compound & case & method & remark & QCC C_Q for In-115 [MHz] \\
\hline
amorphous InZnO_x (In/Zn = 1/5) & In atom (bonded to 4 O and 1 H; to 5 O without the defect; 2.11 Å from the defect) at an O vacancy holding two H (charge +2; as one H on metal and a hydroxyl; the missing O was bonded to 1 In and 3 Zn; nearest metals Zn at 1.9 Å, Zn at 2.2 Å, In at 2.3 Å, Zn at 2.8 Å and Zn at 3.1 Å) & LAK on r²SCAN geometries & such values missed their lab check, which had only other elements; a learned potential made the glass & 201 \\